Simulation summary

| formula | space group | case | functional | ideal shear strength on the (001) plane along the a axis [GPa] | γ at τ_max [%] |
|---|---|---|---|---|---|
| Zr3Ag2B4 | R-3m | plane: (0 0 1), along: 1 0 0 | r²SCAN | 1.8 | 5 |
| tetragonal Mo2B | I4/mcm | plane: (0 0 1), along: 1 0 0 | r²SCAN | 27.0 | 25 |
| BeNi₄Al₆SiO₁₆ | I4̄2d | plane: (0 0 1), along: 1 0 0 | r²SCAN | 28.2 | 28 |